First-principles data

Crystal & System & Functional & Remark & Calculated band gap Eg [eV] \\
\hline
4H-type LaYO3 & stress-free, space group Cc & HSE06 on r²SCAN+rVV10 geometries & not checked against measurements; the 4H hexagonal cell is probably only metastable; the 4H hexagonal cell is partly reconstructed; the 4H hexagonal cell's phonons weren't tested & 4.9 \\